First-principles data

Task: estimate the r²SCAN shifted to the HSE06 gap result for Cs2NbOF5 [I4mm].
Answer: refractive index extrapolated to infinite wavelength 1.54, optical dielectric constant 2.36, 589 nm refractive index 1.55, long-wavelength birefringence 0.089, birefringence (λ = 589 nm) 0.096 and Abbe number Vd 59

Task: estimate the r²SCAN+rVV10 shifted to the HSE06 gap result for PmHBr2 [R3m].
Answer: refractive index extrapolated to infinite wavelength 2.08, optical dielectric constant 4.34, 589 nm refractive index 2.15, long-wavelength birefringence 0.090, birefringence (λ = 589 nm) 0.107 and Abbe number Vd 24

Task: estimate the r²SCAN+U shifted to the HSE06 gap result for BaMoO3 [Cm].
Answer: refractive index extrapolated to infinite wavelength 2.55, optical dielectric constant 6.50, 589 nm refractive index 2.43, long-wavelength birefringence 0.372, birefringence (λ = 589 nm) 0.519 and direct absorption onset at α = 1 μm⁻¹ 1.16 eV

Q: What does r²SCAN+U+rVV10 shifted to the HSE06 gap give for ordered TiI0.5Cl2.5 [Amm2]?
A: The refractive index extrapolated to infinite wavelength is 2.01, the optical dielectric constant is 4.05, the 589 nm refractive index is 2.12, the long-wavelength birefringence is 0.233, the birefringence (λ = 589 nm) is 0.304 and the direct absorption onset at α = 1 μm⁻¹ is 2.54 eV.

Task: estimate the r²SCAN shifted to the HSE06 gap result for Ca(AsF6)F [P-1].
Answer: refractive index extrapolated to infinite wavelength 1.45, optical dielectric constant 2.10, 589 nm refractive index 1.46, long-wavelength birefringence 0.019, birefringence (λ = 589 nm) 0.020 and Abbe number Vd 100

Task: estimate the r²SCAN+rVV10 shifted to the HSE06 gap result for K3In2As3 [Cmce].
Answer: refractive index extrapolated to infinite wavelength 2.78, optical dielectric constant 7.71, 589 nm refractive index 3.32, long-wavelength birefringence 0.228, birefringence (λ = 589 nm) 0.540 and direct absorption onset at α = 1 μm⁻¹ 1.58 eV

Task: estimate the r²SCAN+rVV10 shifted to the HSE06 gap result for C15H16N2O3 [P-1].
Answer: refractive index extrapolated to infinite wavelength 1.74, optical dielectric constant 3.03, 589 nm refractive index 1.78, long-wavelength birefringence 0.273, birefringence (λ = 589 nm) 0.317 and Abbe number Vd 23

Task: estimate the r²SCAN shifted to the HSE06 gap result for LaScTeO6 [P-31c].
Answer: refractive index extrapolated to infinite wavelength 1.88, optical dielectric constant 3.55, 589 nm refractive index 1.91, long-wavelength birefringence 0.049, birefringence (λ = 589 nm) 0.053 and Abbe number Vd 44

Task: estimate the r²SCAN+rVV10 shifted to the HSE06 gap result for C19H18FNO [P2_1].
Answer: refractive index extrapolated to infinite wavelength 1.74, optical dielectric constant 3.04, 589 nm refractive index 1.78, long-wavelength birefringence 0.132, birefringence (λ = 589 nm) 0.154 and Abbe number Vd 24

Q: What does r²SCAN+rVV10 shifted to the HSE06 gap give for RbScGeCl6 [P312]?
A: The refractive index extrapolated to infinite wavelength is 1.81, the optical dielectric constant is 3.29, the 589 nm refractive index is 1.87, the long-wavelength birefringence is 0.069, the birefringence (λ = 589 nm) is 0.089 and the Abbe number Vd is 21.

Q: What does r²SCAN shifted to the HSE06 gap give for Ba3CaAm2O9 [P-3m1]?
A: The refractive index extrapolated to infinite wavelength is 2.12, the optical dielectric constant is 4.48, the 589 nm refractive index is 2.19, the long-wavelength birefringence is 0.003, the birefringence (λ = 589 nm) is 0.001 and the Abbe number Vd is 18.

Q: What does r²SCAN+rVV10 shifted to the HSE06 gap give for IrTe2Br [R3m]?
A: The refractive index extrapolated to infinite wavelength is 3.32, the optical dielectric constant is 11.0, the 589 nm refractive index is 4.67, the long-wavelength birefringence is 0.298, the birefringence (λ = 589 nm) is 0.528 and the direct absorption onset at α = 1 μm⁻¹ is 1.83 eV.

Task: estimate the r²SCAN shifted to the HSE06 gap result for BaTi(AsO4)2 [P-3].
Answer: refractive index extrapolated to infinite wavelength 1.86, optical dielectric constant 3.45, 589 nm refractive index 1.90, long-wavelength birefringence 0.006, birefringence (λ = 589 nm) 0.005 and Abbe number Vd 30

Task: estimate the r²SCAN+rVV10 shifted to the HSE06 gap result for Cs2TaNiS4 [Fddd].
Answer: refractive index extrapolated to infinite wavelength 2.06, optical dielectric constant 4.24, 589 nm refractive index 2.15, long-wavelength birefringence 0.244, birefringence (λ = 589 nm) 0.279 and direct absorption onset at α = 1 μm⁻¹ 2.58 eV

Q: What does r²SCAN+U shifted to the HSE06 gap give for CaMn2(PO4)2 [C2/c]?
A: The refractive index extrapolated to infinite wavelength is 1.66, the optical dielectric constant is 2.76, the 589 nm refractive index is 1.68, the long-wavelength birefringence is 0.010, the birefringence (λ = 589 nm) is 0.011 and the Abbe number Vd is 62.

Task: estimate the r²SCAN shifted to the HSE06 gap result for CaMoON2 [P1].
Answer: refractive index extrapolated to infinite wavelength 2.94, optical dielectric constant 8.67, 589 nm refractive index 3.31, long-wavelength birefringence 0.296, birefringence (λ = 589 nm) 0.479 and direct absorption onset at α = 1 μm⁻¹ 1.75 eV

Q: What does r²SCAN+U shifted to the HSE06 gap give for BiMg2MnO6 [Cmcm]?
A: The refractive index extrapolated to infinite wavelength is 2.01, the optical dielectric constant is 4.05, the 589 nm refractive index is 2.08, the long-wavelength birefringence is 0.064, the birefringence (λ = 589 nm) is 0.076 and the Abbe number Vd is 20.

Q: What does r²SCAN shifted to the HSE06 gap give for LiScPu2O8 [Cmmm]?
A: The refractive index extrapolated to infinite wavelength is 2.49, the optical dielectric constant is 6.22, the 589 nm refractive index is 3.13, the long-wavelength birefringence is 0.978, the birefringence (λ = 589 nm) is 2.252 and the direct absorption onset at α = 1 μm⁻¹ is 2.37 eV.

Q: What does r²SCAN shifted to the HSE06 gap give for KBiZn4O7 [P6_3mc]?
A: The refractive index extrapolated to infinite wavelength is 2.19, the optical dielectric constant is 4.79, the 589 nm refractive index is 2.33, the long-wavelength birefringence is 0.028, the birefringence (λ = 589 nm) is 0.153 and the direct absorption onset at α = 1 μm⁻¹ is 1.54 eV.

Q: What does r²SCAN+rVV10 shifted to the HSE06 gap give for BaCaAsI [R3m]?
A: The refractive index extrapolated to infinite wavelength is 2.41, the optical dielectric constant is 5.80, the 589 nm refractive index is 2.80, the long-wavelength birefringence is 0.008, the birefringence (λ = 589 nm) is 0.106 and the direct absorption onset at α = 1 μm⁻¹ is 2.17 eV.

Task: estimate the r²SCAN+rVV10 shifted to the HSE06 gap result for C9H9BrCuN5 [P-1].
Answer: refractive index extrapolated to infinite wavelength 1.83, optical dielectric constant 3.34, 589 nm refractive index 1.88, long-wavelength birefringence 0.408, birefringence (λ = 589 nm) 0.462 and Abbe number Vd 22

Task: estimate the r²SCAN+rVV10 shifted to the HSE06 gap result for TlSmS2 [R-3m].
Answer: refractive index extrapolated to infinite wavelength 2.57, optical dielectric constant 6.61, 589 nm refractive index 2.75, long-wavelength birefringence 0.048, birefringence (λ = 589 nm) 0.060 and direct absorption onset at α = 1 μm⁻¹ 3.13 eV

Q: What does r²SCAN shifted to the HSE06 gap give for NaAlP [C2/m]?
A: The refractive index extrapolated to infinite wavelength is 2.72, the optical dielectric constant is 7.40, the 589 nm refractive index is 3.15, the long-wavelength birefringence is 0.174, the birefringence (λ = 589 nm) is 0.460 and the direct absorption onset at α = 1 μm⁻¹ is 2.15 eV.

Task: estimate the r²SCAN+rVV10 shifted to the HSE06 gap result for CdAlSbS [R3m].
Answer: refractive index extrapolated to infinite wavelength 2.72, optical dielectric constant 7.37, 589 nm refractive index 3.02, long-wavelength birefringence 0.027, birefringence (λ = 589 nm) 0.124 and direct absorption onset at α = 1 μm⁻¹ 2.06 eV